Simulation summary

With r2SCAN+U, we obtain for RbBiCoF6 in P3 a net magnetization of 0.33 μB per atom.
With r²SCAN, we obtain for triclinic MnCu7Al4 intermetallic in P-1 a net magnetization of 0.00 μB per atom.
With r²SCAN, we obtain for orthorhombic Rh2VGa intermetallic in Pmmn a net magnetization of 0.00 μB per atom.
With r²SCAN, we obtain for hexagonal zirconium cobalt phosphide (Zr2Co4P3) in P-62m a net magnetization of 0.06 μB per atom.